Computed values

formula, symmetry, system, functional, result, experiment
CuPt-ordered Ga2AsP, R3m, -, Boltzmann equation in r2SCAN, "share of the lattice thermal conductivity that is tunnelling between modes at 300 K by the Boltzmann equation in r2SCAN 0.23 %; ratio of the best direction's lattice thermal conductivity to the worst's at 300 K by the Boltzmann equation in r2SCAN 1.10; lattice thermal conductivity in its worst direction at 300 K by the Boltzmann equation in r2SCAN 39.32 W/(m K); mean width of the phonons, as a share of their frequency, at 300 K by the Boltzmann equation in r2SCAN 0.56 %; mean lattice thermal conductivity at 300 K by the Boltzmann equation in r2SCAN 42.07 W/(m K)", "GaP0.5As0.5 (alloy, F-43m): thermal conductivity = 0.14 W/(cm K) (polycrystal, 273 K, Te-, Se- or Si-doped, n = 2-4e18 cm-3)"
NbMoGaC, P-3m1, elements: Mo and Nb, r²SCAN, energy of the cheapest swap of Mo and Nb 0.06 eV, -